| compound | symmetry | method | result |
|---|---|---|---|
| Y3Rh9Sn3As2 | P-62m | r²SCAN | ħω_p (intraband, unscreened) 3.32 eV; minimum unscreened plasma energy over polarizations 1.93 eV; lowest plasmon energy 17.72 eV; solar absorptance of an opaque sample 44 %; T_lum (film thickness 10 nm) 26 %; hyperbolic window width 0.00 eV |
| PtAgB | R-3m | r²SCAN | ħω_p (intraband, unscreened) 3.60 eV; minimum unscreened plasma energy over polarizations 2.87 eV; threshold photon energy ħω_ib for interband absorption 0.42 eV; solar absorptance of an opaque sample 42 %; T_lum (film thickness 10 nm) 20 %; hyperbolic window width 0.04 eV |
| SrRhPd2Ga4 | R-3m | r²SCAN | ħω_p (intraband, unscreened) 4.74 eV; minimum unscreened plasma energy over polarizations 2.57 eV; lowest plasmon energy 13.34 eV; −ε_1/ε_2 at 633 nm 0.11; solar absorptance of an opaque sample 43 %; T_lum (film thickness 10 nm) 36 % |
| Ba2Pd5B4 | C2/m | r²SCAN | ħω_p (intraband, unscreened) 3.01 eV; minimum unscreened plasma energy over polarizations 1.37 eV; lowest plasmon energy 11.36 eV; solar absorptance of an opaque sample 53 %; T_lum (film thickness 10 nm) 31 %; hyperbolic window width 0.48 eV |
| Hf3Ni2Zn3 | P-62m | r²SCAN | ħω_p (intraband, unscreened) 4.23 eV; minimum unscreened plasma energy over polarizations 3.39 eV; lowest plasmon energy 15.37 eV; −ε_1/ε_2 at 633 nm 0.15; solar absorptance of an opaque sample 41 %; T_lum (film thickness 10 nm) 23 % |
| YPtSn2 | Cmcm | r²SCAN | ħω_p (intraband, unscreened) 4.18 eV; minimum unscreened plasma energy over polarizations 2.65 eV; lowest plasmon energy 13.70 eV; solar absorptance of an opaque sample 44 %; T_lum (film thickness 10 nm) 25 %; hyperbolic window width 0.00 eV |
| BaRhSn | P2_13 | r²SCAN | ħω_p (intraband, unscreened) 2.95 eV; lowest plasmon energy 10.64 eV; −ε_1/ε_2 at 633 nm 0.02; solar absorptance of an opaque sample 51 %; T_lum (film thickness 10 nm) 32 %; mean interband ε″ (800–2500 nm) 14 |
| LaNi4In6 | I-42m | r²SCAN | ħω_p (intraband, unscreened) 2.19 eV; minimum unscreened plasma energy over polarizations 1.97 eV; lowest plasmon energy 12.13 eV; solar absorptance of an opaque sample 43 %; T_lum (film thickness 10 nm) 17 %; hyperbolic window width 0.00 eV |
| TaPd2Pt4 | C2/m | r²SCAN | ħω_p (intraband, unscreened) 3.56 eV; minimum unscreened plasma energy over polarizations 2.82 eV; −ε_1/ε_2 at 633 nm 0.14; solar absorptance of an opaque sample 35 %; T_lum (film thickness 10 nm) 16 %; hyperbolic window width 0.00 eV |
| Zr3Rh4Si4 | Immm | r²SCAN | ħω_p (intraband, unscreened) 3.44 eV; minimum unscreened plasma energy over polarizations 2.51 eV; lowest plasmon energy 19.46 eV; solar absorptance of an opaque sample 46 %; T_lum (film thickness 10 nm) 21 %; hyperbolic window width 0.00 eV |
| Ca2ScPt7Ge3 | I-4m2 | r²SCAN | ħω_p (intraband, unscreened) 2.96 eV; minimum unscreened plasma energy over polarizations 1.43 eV; lowest plasmon energy 13.71 eV; −ε_1/ε_2 at 633 nm 0.06; solar absorptance of an opaque sample 42 %; T_lum (film thickness 10 nm) 21 % |
| Zr2MnAl | P4/mmm | r²SCAN | ħω_p (intraband, unscreened) 2.98 eV; minimum unscreened plasma energy over polarizations 1.93 eV; lowest plasmon energy 15.75 eV; −ε_1/ε_2 at 633 nm 0.45; solar absorptance of an opaque sample 39 %; T_lum (film thickness 10 nm) 27 % |